Computed values

We ran r²SCAN-L on CoIrNi₆ [P4/mmm] and found that its total magnetic moment per atom is 0.83 μ_B/atom.

We ran DFT-PBEsol on CuFeIr₆ [P4/mmm] and found that its total magnetic moment per atom is 0.31 μ_B/atom.